Calculated properties

Calculations on an In atom (bonded to 6 O; 3.78 Å from the defect) at interstitial H (charge -1; as H on metal; nearest metals Zn at 1.9 Å, In at 1.9 Å, Zn at 1.9 Å, Zn at 3.2 Å and Zn at 3.2 Å) in amorphous InZnO_x (In/Zn = 1/2) with HSE06 on r2SCAN geometries (remark: such values missed their lab check, which had only other elements; a learned potential made the glass; usually not the lowest form at this charge; includes a lasting rearrangement of the glass) yield a quadrupole coupling C_Q of ¹¹⁵In of -166 MHz.
With HSE06 on r2SCAN geometries, we obtain for an In atom (bonded to 5 O; to 6 O without the defect; 2.46 Å from the defect) at an O vacancy (charge 0; the missing O was bonded to 4 In; nearest metals In at 2.0 Å, In at 2.2 Å, In at 2.5 Å, In at 2.5 Å and In at 3.4 Å) in amorphous In2O3 (a-In2O3) (remark: such values missed their lab check, which had only other elements; a learned potential made the glass; it may ionize in a larger cell) a quadrupole coupling C_Q of ¹¹⁵In of 217 MHz.
With LAK on r2SCAN geometries, we obtain for an In atom (bonded to 5 O; to 6 O without the defect; 3.00 Å from the defect) at an O vacancy with one H 2.8 Å away (charge -1; as H on metal; the missing O was bonded to 3 In; the metals nearest to the vacant site are In at 1.4 Å, Zn at 2.0 Å, Zn at 2.4 Å, In at 2.5 Å and Zn at 3.2 Å) in amorphous InZnO_x (In/Zn = 2/1) (remark: such values missed their lab check, which had only other elements; a learned potential made the glass; the structure isn't a minimum in HSE06; it may ionize in a larger cell; metals trap two of the electrons, and in HSE06 such forms are almost never as stable as charge +1) a quadrupole coupling C_Q of ¹¹⁵In of 209 MHz.
Calculations on an In atom (bonded to 6 O; 3.64 Å from the defect) at an O vacancy holding two H (charge +2; as one H on metal and a hydroxyl; the missing O was bonded to 2 In and 1 Zn; nearest metals Zn at 1.9 Å, In at 2.3 Å, In at 2.5 Å, Zn at 2.7 Å and In at 3.4 Å) in amorphous InZnO_x (In/Zn = 5/1) with r2SCAN (remark: such values missed their lab check, which had only other elements; a learned potential made the glass) yield a quadrupole coupling C_Q of ¹¹⁵In of 167 MHz and a field-gradient asymmetry η of 0.37.
Calculations on an In atom (bonded to 6 O; 3.92 Å from the defect) at an O vacancy (charge +2; the missing O was bonded to 3 Ga; nearest metals Ga at 2.1 Å, Ga at 2.3 Å, Ga at 2.7 Å, Ga at 2.7 Å and Ga at 3.8 Å) in amorphous InGaO_x (In/Ga = 1/5) with r2SCAN (remark: such values missed their lab check, which had only other elements; a learned potential made the glass) yield a quadrupole coupling C_Q of ¹¹⁵In of -206 MHz and a field-gradient asymmetry η of 0.21.
Calculations on an In atom (bonded to 5 O; 2.52 Å from the defect) at interstitial H (charge -1; as H on metal; nearest metals Ga at 1.6 Å, In at 2.5 Å, In at 2.8 Å, In at 3.0 Å and Ga at 3.2 Å) in amorphous InGaO_x (In/Ga = 2/1) with LAK on r2SCAN geometries (remark: such values missed their lab check, which had only other elements; a learned potential made the glass; usually not the lowest form at this charge) yield a quadrupole coupling C_Q of ¹¹⁵In of 169 MHz.
With HSE06 on r2SCAN geometries, we obtain for an In atom (bonded to 6 O; 3.72 Å from the defect) at interstitial H (charge -1; as H on metal; nearest metals Ga at 1.6 Å, In at 2.8 Å, In at 3.1 Å, In at 3.3 Å and Ga at 3.3 Å) in In-Ga-Zn oxide (amorphous, 4:1:1 metal atomic ratio) (remark: such values missed their lab check, which had only other elements; a learned potential made the glass; usually not the lowest form at this charge) a quadrupole coupling C_Q of ¹¹⁵In of -227 MHz.
With LAK on r2SCAN geometries, we obtain for an In atom (bonded to 6 O at 2.07 to 2.46 Å) (the lower in coupling of 2 such) in In-Ga-Zn oxide (amorphous, 10:1:1 metal atomic ratio) (quenched structure 7, no defects) (remark: such values missed their lab check, which had only other elements; a learned potential made the glass) a quadrupole coupling C_Q of ¹¹⁵In of -288 MHz.
With LAK on r2SCAN geometries, we obtain for an In atom (bonded to 6 O; 3.31 Å from the defect) at interstitial H (charge -1; as H on metal; nearest metals In at 2.0 Å, In at 2.0 Å, Ga at 2.6 Å, Zn at 3.2 Å and In at 3.3 Å) in In-Ga-Zn oxide (amorphous, 2:3:1 metal atomic ratio) (remark: such values missed their lab check, which had only other elements; a learned potential made the glass; usually not the lowest form at this charge) a quadrupole coupling C_Q of ¹¹⁵In of -110 MHz.
With r2SCAN, we obtain for an In atom (bonded to 6 O; to 5 O without the defect; 2.67 Å from the defect) at an O vacancy holding two H (charge +2; as one H on metal and a hydroxyl; the missing O was bonded to 2 In and 2 Ga; nearest metals Ga at 2.0 Å, In at 2.3 Å, Ga at 2.3 Å, In at 3.0 Å and In at 3.3 Å) in amorphous In-Ga oxide (In:Ga = 1:1) (remark: such values missed their lab check, which had only other elements; a learned potential made the glass) a quadrupole coupling C_Q of ¹¹⁵In of -347 MHz and a field-gradient asymmetry η of 0.44.
Calculations on an In atom (bonded to 6 O; 2.74 Å from the defect) at interstitial H (charge -1; as a hydroxyl; nearest metals Ga at 2.4 Å, Ga at 2.5 Å, Zn at 2.5 Å, In at 2.7 Å and In at 2.7 Å) in In-Ga-Zn oxide (amorphous, 3:2:1 metal atomic ratio) with HSE06 on r2SCAN geometries (remark: such values missed their lab check, which had only other elements; a learned potential made the glass; it may ionize in a larger cell; metals trap two of the electrons, and in HSE06 such forms are almost never as stable as charge +1) yield a quadrupole coupling C_Q of ¹¹⁵In of 162 MHz.
Calculations on an In atom (bonded to 5 O; 2.85 Å from the defect) at interstitial H (charge -1; as a hydroxyl; nearest metals Zn at 2.6 Å, In at 2.6 Å, In at 2.9 Å, In at 2.9 Å and In at 3.0 Å) in In-Ga-Zn oxide (amorphous, 2:1:2 metal atomic ratio) with LAK on r2SCAN geometries (remark: such values missed their lab check, which had only other elements; a learned potential made the glass; it may ionize in a larger cell; metals trap two of the electrons, and in HSE06 such forms are almost never as stable as charge +1) yield a quadrupole coupling C_Q of ¹¹⁵In of 186 MHz.